First-principles data

[PBEsol+SOC] VSe [#194], +1.6% uniaxial deformation along [1-100] (remark: not the ground state): theoretical E_gap = 0.0 eV
[HSE06] KTlO [C2/m], +1.6% uniaxial strain along [100], other dimensions held: theoretical E_gap = 1.9 eV